Calculations on tetragonal Sc2Hf2Cu3Ag in I4mm, No. 107 with LAK (remark: doubtful: it includes the strain energy of another functional's geometry) yield a ΔE_mix vs. P4/mmm ScHfCu2 and P4/mmm ScHfAg2 of 15.95 meV/atom.
Calculations on tetragonal Sc2Hf2CuAg3 in I4mm, No. 107 with LAK (remark: doubtful: it includes the strain energy of another functional's geometry) yield a ΔE_mix vs. P4/mmm ScHfCu2 and P4/mmm ScHfAg2 of 16.51 meV/atom.